DFT results

r²SCAN predicts that Ta3Mo (Immm) has an ε_2 at 0.5 eV excluding the intraband (Drude) term of 53, an ε_2 at 0.75 eV excluding the intraband (Drude) term of 51, an ε_2 at 1 eV excluding the intraband (Drude) term of 32, an ε_2 at 1.25 eV excluding the intraband (Drude) term of 31, an ε_2 at 1.5 eV excluding the intraband (Drude) term of 22 and an ε_2 at 2 eV excluding the intraband (Drude) term of 18.